Simulation summary

[DFT-r2SCAN] BaRh2GeAs in I4mm, +3% biaxial strain in the (001) plane: lattice constant a = 4.218 Å, c-axis lattice parameter = 12.44 Å, crystal density = 7.360 g/cm3, mean nearest-neighbour distance = 2.658 Å, d_min(Ba–first shell) = 3.482 Å, first-shell Ba bond distance (max.) = 4.218 Å